Simulation summary

1. rhombohedral TlRbI2 (R-3m): r2SCAN meta-GGA volume 47.3 Å³ per atom
2. tetragonal AuPdCo2La4C2 (I4/mmm): mBEEF volume 20.3 Å³ per atom
3. HgGa4P4Se (R3m): HSE06 hybrid DFT volume 21.8 Å³ per atom
4. orthorhombic Co7Rh3 (Amm2): r2SCAN meta-GGA volume 11.9 Å³ per atom